Calculations on cubic spinel zinc germanate with r²SCAN yield a net magnetization of 0.00 μ_B/atom. With r²SCAN, we obtain for GaAl3O6 (space group R3) a net magnetization of 0.00 μ_B/atom. Calculations on Ba3AlSnF5 (space group P6_3mc) with r²SCAN yield a net magnetization of 0.00 μ_B/atom. Calculations on Na3MoO4Br (space group P4/nmm) with r2SCAN+U yield a net magnetization of 0.00 μ_B/atom. With GGA-PBE, we obtain for LiCa (space group Pm-3m) a net magnetization of 0.00 μ_B/atom. With r2SCAN+rVV10, we obtain for luzonite Ga3AlAs4 a net magnetization of 0.00 μ_B/atom. Calculations on LiMg2Ga (space group Fm-3m) with r²SCAN yield a net magnetization of 0.00 μ_B/atom. With r²SCAN, we obtain for Mn4Cu3As4 (space group I-42m) a net magnetization of 0.00 μ_B/atom. Calculations on CsVTeO5 (space group P21/c) with r²SCAN yield a net magnetization of 0.00 μ_B/atom. Calculations on Tl(BF4)F2 (space group P2_1/c) with r2SCAN+rVV10 yield a net magnetization of 0.00 μ_B/atom. Calculations on NaSiBO4 (space group P63) with r²SCAN yield a net magnetization of 0.00 μ_B/atom. With r2SCAN+rVV10, we obtain for ZrWTc2 (space group Fm-3m) a net magnetization of 0.00 μ_B/atom. Calculations on Pb2ZnWO6 (lead zinc tungstate) (space group Fm-3m) with r²SCAN yield a net magnetization of 0.00 μ_B/atom. Calculations on SrBiSbO6 (space group P312) with r2SCAN+rVV10 yield a net magnetization of 0.00 μ_B/atom. Calculations on NbWO5Br (space group P2_1) with r²SCAN yield a net magnetization of 0.00 μ_B/atom. With r²SCAN, we obtain for Ta7AsSe2 (space group P2_1/m) a net magnetization of 0.00 μ_B/atom.